formula & space group & theory & calculated band gap [eV] & experimental value \\
\hline
LiInSe2 & R-3m & GW (G0W0 from r2SCAN) & 1.96 & LiInSe2 (Pna21): band gap = 2.83 eV (298 K) \\